We ran r2SCAN+rVV10 on the removal of one surface atom as TiCl3(g) on TiN(111), with a full layer of O in the places of the next N, after adsorbing 19.4 Cl per nm² (periodic surface cell, 0.93 nm² in area) (remark: not checked against measurements; a rebuilt layer, which a real surface needn't reach; an upper bound) and found that its energy required for removal at the least strongly held site found, any ligands being taken from the surface is 3.77 eV.
When gaseous Ta(NMe2) (name: (dimethylamido)tantalum) is calculated with ωB97M-V//ωB97X-D3(BJ) (remark: the singlet is spin-contaminated, so the true gap is probably about twice this), the E(singlet) − E(triplet) is 0.32 eV.
When the reaction HfCl4 → HfCl3* + Cl* at a full inhibitor layer of acetic acid (bound by AcOH → C2H3O* + O* + ½ H2; 3.9 per nm²) on clean Mo(110) surface (1.54 nm² of surface per supercell) is calculated with r2SCAN+rVV10 (remark: not checked against measurements), the ΔE, separated reactants → adsorbed products is -2.40 eV.
When a free-standing 0.59 nm thick (001) film of NbAs in I41md (4 atomic layers, unlike faces with the top one Nb-terminated, with 8.3 N atoms/nm² adsorbed in an ordered layer on the top face) is calculated with RPBE on rescaled r2SCAN geometries (remark: not checked against measurements), the adsorption energy per N atom relative to ½ N₂ (negative = bound, no ZPE) is -0.43 eV.